Calculated properties

Calculations on Ba₂SrSO₆ (Fm3̄m) with HSE06 yield a theoretical Eg^dir of 5.551 eV.

Calculations on Cs2Rb2IBr3 (Cm) with PBEsol yield a bulk modulus B0 of 12 GPa.